First-principles data

Q: What does DFT-r2SCAN give for NaAgO (sodium silver oxide) (space group P42/ncm, tetragonal)?
A: The calculated band gap is 1.19 eV.

Q: What does DFT-r2SCAN give for K6RuAs4 (potassium ruthenium arsenide) (space group P63mc, hexagonal)?
A: The volume is 33.5 Å³ per atom.

Task: estimate the DFT-r2SCAN result for ZrReTc (space group R3m).
Answer: bulk modulus 246 GPa

Task: estimate the r2SCAN+rVV10 result for Sr4SiI2Br2 (space group C2/m, monoclinic).
Answer: volume 38.1 Å³ per atom

Task: estimate the DFT-PBE result for EuTa2O6 (space group P-31m).
Answer: net spin moment 0.78 Bohr magnetons per atom

Q: What does DFT-r2SCAN give for BeWO4 (space group F-43m)?
A: The volume is 19.9 Å³ per atom.

Q: What does DFT-r2SCAN give for Si9P4H18 (space group R3, rhombohedral)?
A: The ΔE_f is -0.03 eV per atom.

Q: What does DFT-r2SCAN give for CdVF4 (space group P2/c)?
A: The volume is 13.5 Å³ per atom.

Task: estimate the DFT-PBE result for Ni3Sn intermetallic (space group Pmmn, orthorhombic).
Answer: ρ_calc 9.41 g/cc, E_hull (compound itself excluded from the hull) 9 meV atom⁻¹, E_coh per atom 4.53 eV per atom and density of states at the Fermi level 0.62 per eV per atom

Task: estimate the r2SCAN+U result for rhombohedral FeF3.
Answer: energy of the lowest non-altermagnetic order relative to the lowest altermagnetic order 41.2 meV per magnetic atom and largest altermagnetic band splitting 0.14 eV

Q: What does DFT-PBE give for Cs3NaSn4 intermetallic (space group C2/c, monoclinic)?
A: The ρ_calc is 3.48 g/cc and the E_coh per atom is 2.27 eV per atom.

Q: What does DFT-r2SCAN give for CaNiSi3 (space group I4mm)?
A: The volume is 15.9 Å³ per atom.

Task: estimate the PBEsol+DMFT at 600 K with a fixed double counting result for Fe6Rh2N (iron rhodium nitride) (space group I4/mmm, tetragonal) (double counting: fixed, kelvin: 600).
Answer: minimum of the magnetic-ion character at the VBM and at the CBM (DMFT, 0 if gapless or if the gap is set by a wide band) 0.0 % and average long-lived magnetic moment of the Fe atoms from DMFT 2.3 μ_B

Task: estimate the r2SCAN linear response, Monte Carlo result for CsYCoS3 (cesium yttrium cobalt sulfide) (space group Cmcm, orthorhombic).
Answer: Néel temperature from linear-response theory 62 K

Q: What does r2SCAN+rVV10 give for Mg5N2TeCl2 (space group I4/mmm, tetragonal)?
A: The volume is 17.5 Å³ per atom.

Task: estimate the DFT-HSE06 result for K3CuC4 (potassium copper carbide) (space group R-3m, rhombohedral).
Answer: calculated band gap 3.98 eV

Task: estimate the DFT-r2SCAN result for TiTaGaC (titanium tantalum gallium carbide) (space group R3m, rhombohedral).
Answer: bulk modulus 177 GPa

Q: What does r2SCAN+U give for Li2MnTeO6 (space group R3, rhombohedral)?
A: The ΔE_f is -1.82 eV per atom.

Task: estimate the r2SCAN+rVV10 result for Rb2PtI5 (rubidium platinum iodide) (space group P4/mmm, tetragonal).
Answer: volume 41.9 Å³ per atom

Q: What does DFT-HSE06 give for HfGeTe4 (space group Cmc21, orthorhombic)?
A: The calculated direct band gap is 0.92 eV.

Q: What does DFT-r2SCAN give for FeGaAl intermetallic (space group Fdd2, orthorhombic)?
A: The site magnetic moment (max.) is 1.89 μ_B, the μ_0M_s is 0.00 T and the energy of the lowest non-ferromagnetic order relative to the ferromagnetic state is -246 meV per magnetic atom.

Q: What does r2SCAN+U give for HgFe2O4 (mercury iron oxide) (space group Fd-3m, cubic)?
A: The calculated band gap is 1.41 eV.

Task: estimate the r2SCAN+rVV10 result for CsPt2O3 (cesium platinum oxide) (space group P-3m1, trigonal).
Answer: ρ_calc 8.81 g/cc, E_hull (compound itself excluded from the hull) 21 meV atom⁻¹ and E_coh per atom 4.48 eV per atom

Q: What does DFT-PBE give for KCdSb (potassium cadmium antimonide) (space group P4/nmm, tetragonal)?
A: The calculated band gap is 0.00 eV.